1. amorphous Al2O3 with 7.2 OH/nm², reaction O-H* + Mo(PhEt)2 → O-Mo(PhEt)(PhEt·H)* (Mo(PhEt)2 = bis(ethylbenzene)molybdenum) at a full inhibitor layer of ethanol (bound by EtOH + OH* → C2H5O* + H2O; 5.4 per nm²), surface cell area 1.11 nm²: r2SCAN+rVV10 (remark: not checked against measurements; a spectator ligand has slipped on or left its metal; crowded by its periodic images; from a constrained structure, not a true saddle; one patch of a glass that a learned potential made; the slab has a lower form) E_a from the adsorbed state 3.36 eV
2. bixbyite In2O3 [Ia-3], C on O's site next to a vacancy of O, charge +1, spin 1/2, about C1 symmetry, nucleus: O with 4 In at 2.12 to 2.26 Å, 2.92 Å from the atom with the most spin: HSE06 (remark: this charge is never the stable one) site-projected net spin of p character (PAW sphere) 0.041 electrons
3. amorphous InGaZnO4, O atom (bonded to 2 In, 1 Ga and 1 Zn; 3.99 Å from the defect) at an O vacancy holding one H (charge +1; as H on metal; the missing O was bonded to 2 Ga and 1 Zn; nearest metals Zn at 2.2 Å, Ga at 2.2 Å, Ga at 2.4 Å, Zn at 2.8 Å and Ga at 3.2 Å): r2SCAN (remark: such values missed their lab check; a learned potential made the glass) C_Q(¹⁷O) 2.50 MHz, η_Q 0.67
4. the gas-phase dissociation NiF(OH)⁻ → Ni(OH)⁻ + F: ωB97M-V//ωB97X-D3(BJ) (remark: not checked against measurements; a ground state's spin is unsure) energy of dissociation at 0 K 5.99 eV
5. the reaction Mo(cyclo[C(CHCH3)CHCHCHCH])* → Mo* + cyclo[C(CHCH3)CHCHCHCH]* on Mo(110): harmonic transition-state theory on RPBE//rev-vdW-DF2 (remark: the barrier may be far too high, as the path may not begin at the reactant's lowest pose) log10 of the rate constant of the forward reaction in s⁻¹ at 200 °C 11.2, log10 of the rate constant of the forward reaction in s⁻¹ at 300 °C 11.5, log10 of the rate constant of the forward reaction in s⁻¹ at 400 °C 11.8, log10 k_b (s⁻¹ per site, unit coverages) at 300 °C 9.5
6. monoclinic (P21/c) ZrO2 with Si on 6.25% of the cation sites, stress-free, one quasi-random Zr30Si2O64 cell: r2SCAN+rVV10 (remark: not checked against measurements) average high-frequency dielectric constant ε_∞ 4.75
7. AlNi [Pm-3m], antiphase domain boundary on (110), fault vector 1/2[1-11], laterally relaxed away from the ideal geometry, at 2% biaxial tension in the fault plane: r2SCAN (remark: rough) normal displacement across the fault (positive for expansion) 0.09 Å
8. gas-phase reaction GeH3(tBu) → GeH4 + Me2C=CH2: ωB97M-V//PBE0-D3(BJ) (remark: not checked against measurements) ΔH‡_298K for a single step 397.4 kJ/mol, Gibbs activation energy of the one-step reaction at 298 K and 1 bar 396 kJ/mol, Gibbs activation energy of the one-step reaction at 500 K and 1 bar 396 kJ/mol, Gibbs activation energy of the one-step reaction at 700 K and 1 bar 395 kJ/mol
9. gas-phase reaction SiMe3(NHtBu) → SiMe3(NH2) + Me2C=CH2: r2SCAN-D4//PBE0-D3(BJ) (remark: not checked against measurements) ΔH‡_298K for a single step 282.5 kJ/mol
10. AlAg2Li [Fm-3m], single-crystalline, (110) top surface, in-plane current with I ⟂ [1-10], specularity parameter p = 0 at all surfaces: r2SCAN + a Boltzmann size-effect model (remark: not checked against measurements; its bulk resistivity comes from a calculation that missed its lab check) ρ(295 K) of a square wire, w = h = 5 nm 20.8 μΩ-cm, ρ(295 K) of a square wire, w = h = 10 nm 12.9 μΩ-cm, ρ(295 K) of a square wire, w = h = 20 nm 8.78 μΩ-cm
11. gas-phase reaction cyclo[CH(SiCl3)CHCHCHCH] → cyclo[C(SiCl2)CHCHCHCH] + HCl: ωB97M-V//PBE0-D3(BJ) (remark: this method missed its lab check on main-group barriers; the saddle lies below the separated products) activation enthalpy ΔH‡ at 298 K, one step 297.3 kJ/mol
12. OH-terminated SiO2(101) (α-cristobalite, single silanols, 4.9 OH nm⁻²), etch step (*O)3SiCl + HF(g) + H2O(g) → (*O)2SiClF + *OH + H2O(g) (HF breaking the Si-O back bond, with H2O as the proton's relay), cell area 1.63 nm²: transition-state theory on RPBE//r2SCAN+rVV10 (remark: r2SCAN+rVV10 missed its lab check on barriers; a higher saddle may lie on the way; a lower path may exist) base-10 logarithm of the first-order rate constant in s⁻¹ for reaction of the adsorbed reactant at 25 °C -21.9, base-10 logarithm of the first-order rate constant in s⁻¹ for reaction of the adsorbed reactant at 250 °C -7.5, base-10 logarithm of the first-order rate constant in s⁻¹ for reaction of the adsorbed reactant at 600 °C 0.2
13. 4-formula-unit SrTiO3 perovskite supercell with 1 Zr substituted for Ti, (001) epilayer lattice-locked to LaNiO3, P4 symmetry, pseudocubic axes ordered a ≤ b, one domain, strain held constant at 0 K: PBEsol (remark: the same calculation in r2SCAN+rVV10 missed its lab check; for one orientation of the dopants; the cell is polar, so this may be a frozen ferroelectric's response; omits the quantum motion that keeps real SrTiO3 non-polar) through-thickness large-signal dielectric constant κ for a ±1 MV/cm field swing 44.5, polarisation response to a 1 MV/cm field normal to the film, in the less polarisable sense 3.60 μC/cm², volumetric energy storage density (ESD) at 1 MV/cm across the film thickness in the stiffer bias polarity 1.75 J/cm³
14. reaction Ni(iPr-dad)2* → Ni(CH3CH(CH2)NCHCHNCH(CH3)CH3)(iPr-dad)* + H* on Ni-terminated δ-Ni2Si(100) (axes b < a < c), iPr-dad: 1,4-diisopropyl-1,4-diazabutadiene: RPBE//rev-vdW-DF2 (remark: this method puts whole depositions too far uphill) reaction energy E_rxn, non-interacting separate adsorbates -0.04 eV
15. YAl3N4 [Cm], interstitial F, an ordered alloy: DD-RSH-CAM (remark: a lower state may be missing; a further charge may be stable; this method missed its lab check) lowest stable net charge -1 e
16. gaseous CF2I2, name: difluorodiiodomethane: ωB97M-V//ωB97X-D3(BJ) (remark: not checked against measurements) adiabatic ionisation potential (AIP) for forming the rearranged cation 9.53 eV, EA_v 0.63 eV, EA (adiabatic) 1.68 eV, negative-ion vertical detachment energy 2.74 eV
17. reaction COOH* → CO* + OH* on Ru/Si-terminated CsCl-type RuSi(110): rev-vdW-DF2 (remark: not checked against measurements) reaction energy E_rxn, non-interacting separate adsorbates -0.90 eV
18. Co(CO)_ads → Co_ads + CO_ads on cobalt (0001): rev-vdW-DF2 transition-state Co–O bond length for the bond being broken 2.92 Å, ν_imag of the transition state (magnitude, slab frozen) 32 cm^-1, net Bader charge of the adsorbate at the transition state -0.31 e, zero-point vibrational energy correction to the forward reaction barrier 0.00 eV
19. SiMe4 adsorbed on bare Ru(0001), coverage 0.99 × 10¹⁴ cm⁻², molecular state: rev-vdW-DF2 length of the shortest adsorbate-to-surface H-Ru bond 2.01 Å
20. amorphous In-Zn oxide (In:Zn = 1:2), O atom (bonded to 1 In and 3 Zn; 2.77 Å from the defect) at an O vacancy holding one H (charge +1; as H on metal; the missing O was bonded to 2 In and 2 Zn; nearest metals Zn at 2.0 Å, Zn at 2.1 Å, In at 2.1 Å, In at 2.4 Å and Zn at 3.4 Å): HSE06 on r2SCAN geometries (remark: such values missed their lab check; a learned potential made the glass) C_Q(¹⁷O) -2.18 MHz
21. gas-phase dissociation CuCp(C2H4) → CuCp + C2H4: r2SCAN-D4//ωB97X-D3(BJ) (remark: not checked against measurements) bond dissociation energy at 0 K 2.24 eV
22. amorphous HfO2 with 6.7 OH/nm², reaction MoF6 → MoF5* + F* (with one of the surface's O pulled off it and onto the Mo in the product's settled form), surface cell area 1.19 nm²: optB88-vdW//r2SCAN+rVV10 (remark: not checked against measurements; one patch of a glass that a learned potential made; other bonds change too) reaction energy with the products still adsorbed and the surface annealed, referenced to the separated reactants -2.93 eV
23. Ta(110)-supported Ni5 cluster, prior to any reaction with the substrate: r2SCAN+rVV10 (remark: this method missed its lab check) energy of the heaped or upright form less the flat-lying form 1.60 eV
24. yttrium- and germanium-doped Pca2_1 Hf0.5Zr0.5O2 with the two dopants on 6.25% and 3.12% of the cation sites respectively and 1.56% of the O sites vacant for charge compensation, fully relaxed, one Zr15Hf14Y2GeO63 SQS, uniform switching through the tetragonal P4_2/nmc structure: r2SCAN+rVV10 mean anion travel with respect to the cation sublattice 0.493 Å, effective charge per anion over the polarisation reversal path -1.97 e